Within LC-ωPBE, Bi2TaSbO8 in P2/c is found to have a calculated band gap of 8.86 eV.
Within r²SCAN+D3(BJ), LiP2VS6 in P2/c (remark: not the ground state) is found to have a mean distance from the Li site to its 6 nearest neighbours of 2.640 Å.